Computed values

We ran r²SCAN+rVV10 on H2O precursor or reactant on an unpassivated β-Si3N4(0001) surface (coverage 0.67 per nm², reacted: split into OH (on Si) and H (on N), 1 O-H bond opened) (remark: the surface is metastable, as it has a lower form) and found that its net Bader charge on the adsorbate's original atoms is -0.44 e and its vacuum level shift on adsorption is -0.01 eV.
When ClF3 on an initially clean (110) surface of GaAs (coverage 0.74 per nm², reacted: split into Cl (on As), F (on As) and 2 × F (on Ga), 3 Cl-F bonds opened) is calculated with r²SCAN+rVV10, the net Bader charge on the adsorbate's original atoms is -2.75 e and the vacuum level shift on adsorption is 0.57 eV.